At the ωB97M-V//ωB97X-D3(BJ) level, the gas-phase dissociative electron attachment e⁻ + CrO2(NEtMe)2 → CrO2(NEtMe)⁻ + NEtMe (remark: not checked against measurements; the double hybrid and the other functionals disagree) shows a thermochemical onset at 0 K of -0.08 eV.

At the ωB97M-V//ωB97X-D3(BJ) level, the gas-phase dissociative ionization e⁻ + GeH3(hmds) → GeH2(hmds) + H⁺ + 2 e⁻ (hmds: bis(trimethylsilyl)amido) (remark: not checked against measurements) shows a thermochemical onset at 0 K of 16.89 eV.

At the ωB97M-V//ωB97X-D3(BJ) level, the gas-phase dissociative ionization e⁻ + MoCl5(hmds) → MoCl5 + hmds⁺ (rearranged) + 2 e⁻ (hmds: bis(trimethylsilyl)amido) (remark: not checked against measurements) shows a thermochemical onset at 0 K of 6.90 eV.

According to r2SCAN-D4//ωB97X-D3(BJ), the gas-phase dissociative electron attachment e⁻ + Te(tBu)Cl → TeCl⁻ + tBu (remark: not checked against measurements) has a thermochemical onset at 0 K of -0.42 eV.

At the B2GP-PLYP-D3(BJ)//ωB97X-D3(BJ) level, the gas-phase dissociative ionization e⁻ + IrCp(CO)(thf) → Ir(CO)(thf) + Cp⁺ + 2 e⁻ (thf: tetrahydrofuran) (remark: not checked against measurements) shows a thermochemical onset at 0 K of 11.23 eV.

At the PBE0-D3(BJ)//ωB97X-D3(BJ) level, the gas-phase electron-impact process WCl5·thf + e⁻ → WCl5⁺ + thf + 2 e⁻ (thf: tetrahydrofuran) (remark: not checked against measurements) shows a thermochemical onset at 0 K of 9.57 eV.

At the r2SCAN-D4//ωB97X-D3(BJ) level, the gas-phase ion-pair formation e⁻ + Pd(NH2)(acac) → Pd(acac)⁺ + NH2⁻ + e⁻ (acac: acetylacetonato) (remark: not checked against measurements) shows a thermochemical onset at 0 K of 9.05 eV.

According to ωB97M-V//ωB97X-D3(BJ), the gas-phase dissociative electron attachment e⁻ + Mo(CO)5(SMe2) → Mo(CO)5⁻ + Me2S (remark: not checked against measurements) has a thermochemical onset at 0 K of -0.44 eV.

According to CCSD(T)//ωB97X-D3(BJ), the gas-phase dissociative ionization e⁻ + GeEtCl3 → GeEtCl2⁺ + Cl + 2 e⁻ (remark: not checked against measurements) has a thermochemical onset at 0 K of 11.58 eV.

According to r2SCAN-D4//ωB97X-D3(BJ), the gas-phase dissociative electron attachment e⁻ + VCl3(OtBu) → VCl2(OtBu) + Cl⁻ (remark: not checked against measurements) has a thermochemical onset at 0 K of -0.03 eV.

According to CCSD(T)//ωB97X-D3(BJ), the gas-phase ion-pair formation e⁻ + GeCl3(NHMe) → GeCl3⁻ + NHMe⁺ (rearranged) + e⁻ (remark: not checked against measurements) has a thermochemical onset at 0 K of 5.56 eV.

According to CCSD(T)//ωB97X-D3(BJ), the gas-phase dissociative electron attachment e⁻ + MgCl(NEtMe) → Mg(NEtMe) + Cl⁻ (remark: not checked against measurements) has a thermochemical onset at 0 K of 1.37 eV.

At the r2SCAN-D4//ωB97X-D3(BJ) level, the gas-phase dissociative ionization e⁻ + BMe2Ph → BMePh⁺ + CH3 + 2 e⁻ (remark: not checked against measurements) shows a thermochemical onset at 0 K of 9.87 eV.

According to PBE0-D3(BJ)//ωB97X-D3(BJ), the gas-phase dissociative ionization e⁻ + La(vinyl)3 → La(vinyl)2 + C2H3⁺ + 2 e⁻ (remark: not checked against measurements) has a thermochemical onset at 0 K of 11.89 eV.

At the B2GP-PLYP-D3(BJ)//ωB97X-D3(BJ) level, the gas-phase dissociative ionization e⁻ + MgCp(NHtBu) → MgCp + NHtBu⁺ (rearranged) + 2 e⁻ (remark: not checked against measurements) shows a thermochemical onset at 0 K of 8.23 eV.

According to PBE0-D3(BJ)//ωB97X-D3(BJ), the gas-phase dissociative ionization e⁻ + SiCl3(iPr-amd) → SiCl2(iPr-amd)⁺ + Cl + 2 e⁻ (iPr-amd: N,N'-diisopropylacetamidinato) (remark: not checked against measurements) has a thermochemical onset at 0 K of 9.04 eV.

At the CCSD(T)//ωB97X-D3(BJ) level, the gas-phase dissociative ionization e⁻ + SiPhCl2 → SiPhCl + Cl⁺ + 2 e⁻ (remark: not checked against measurements) shows a thermochemical onset at 0 K of 16.08 eV.

According to ωB97M-V//ωB97X-D3(BJ), the gas-phase dissociative ionization e⁻ + Cr(CO)5(PH3) → Cr(CO)5⁺ + PH3 + 2 e⁻ (remark: not checked against measurements; far from the other functionals; the double hybrid and the other functionals disagree; a ground state's spin is unsure) has a thermochemical onset at 0 K of 8.84 eV.

At the PBE0-D3(BJ)//ωB97X-D3(BJ) level, the gas-phase dissociative ionization e⁻ + GaCl2(NiPr2) → GaCl2⁺ + NiPr2 + 2 e⁻ (remark: not checked against measurements) shows a thermochemical onset at 0 K of 11.18 eV.

According to B2GP-PLYP-D3(BJ)//ωB97X-D3(BJ), the gas-phase dissociative ionization e⁻ + Ga(NH2)(NHtBu)2 → Ga(NH2)(NHtBu) + NHtBu⁺ (rearranged) + 2 e⁻ (remark: not checked against measurements) has a thermochemical onset at 0 K of 8.52 eV.

At the CCSD(T)//ωB97X-D3(BJ) level, the gas-phase dissociative ionization e⁻ + MgCp(vinyl) → Mg(vinyl) + Cp⁺ + 2 e⁻ (remark: not checked against measurements) shows a thermochemical onset at 0 K of 12.13 eV.

According to r2SCAN-D4//ωB97X-D3(BJ), the gas-phase dissociative electron attachment e⁻ + MgCp(CF3) → MgCp + CF3⁻ (remark: not checked against measurements) has a thermochemical onset at 0 K of 1.18 eV.

According to ωB97M-V//ωB97X-D3(BJ), the gas-phase dissociative ionization e⁻ + W(C2Me2)(CO)5 → W(C2Me2)(CO)4⁺ + CO + 2 e⁻ (C2Me2: 2-butyne) (remark: not checked against measurements; far from the other functionals) has a thermochemical onset at 0 K of 7.84 eV.

According to B2GP-PLYP-D3(BJ)//ωB97X-D3(BJ), the gas-phase dissociative ionization Pt(OH)(Me-amd) + e⁻ → Pt(OH)⁺ + Me-amd + 2 e⁻ (Me-amd: N,N'-dimethylacetamidinato) (remark: not checked against measurements) has a thermochemical onset at 0 K of 13.41 eV.

At the r2SCAN-D4//ωB97X-D3(BJ) level, the gas-phase ion-pair formation e⁻ + HfCl3(hmds) → HfCl3⁻ + hmds⁺ (rearranged) + e⁻ (hmds: bis(trimethylsilyl)amido) (remark: not checked against measurements) shows a thermochemical onset at 0 K of 9.46 eV.

At the r2SCAN-D4//ωB97X-D3(BJ) level, the gas-phase dissociative electron attachment e⁻ + CoCp(CO)(py) → Co(CO)(py)⁻ + Cp (py: pyridine) (remark: not checked against measurements; a ground state's spin is unsure) shows a thermochemical onset at 0 K of 1.76 eV.

According to CCSD(T)//ωB97X-D3(BJ), dissociative electron capture by gaseous GeCl3(NCO) to give GeCl2(NCO) + Cl⁻ (remark: not checked against measurements) has a thermochemical onset at 0 K of 0.39 eV.

At the CCSD(T)//ωB97X-D3(BJ) level, the gas-phase dissociative electron attachment e⁻ + La(NH2)(OEt)2 → La(NH2)(OEt)⁻ + OEt (remark: not checked against measurements; a structure keeps a stray imaginary mode) shows a thermochemical onset at 0 K of 3.93 eV.

At the B2GP-PLYP-D3(BJ)//ωB97X-D3(BJ) level, the gas-phase dissociative ionization e⁻ + YCp2Br → YCp2⁺ + Br + 2 e⁻ (remark: not checked against measurements) shows a thermochemical onset at 0 K of 9.72 eV.

According to ωB97M-V//ωB97X-D3(BJ), the gas-phase dissociative ionization e⁻ + CoCp(CO)(CNMe) → Co(CO)(CNMe) + Cp⁺ + 2 e⁻ (CNMe: methyl isocyanide) (remark: not checked against measurements) has a thermochemical onset at 0 K of 11.47 eV.

According to CCSD(T)//ωB97X-D3(BJ), the gas-phase dissociative electron attachment e⁻ + InMe2(NMe3) → InMe(NMe3) + CH3⁻ (remark: not checked against measurements) has a thermochemical onset at 0 K of 1.23 eV.

According to PBE0-D3(BJ)//ωB97X-D3(BJ), the gas-phase dissociative ionization e⁻ + S(OtBu)2 → S(OtBu)⁺ (as loosely held pieces) + OtBu + 2 e⁻ (remark: not checked against measurements) has a thermochemical onset at 0 K of 10.43 eV.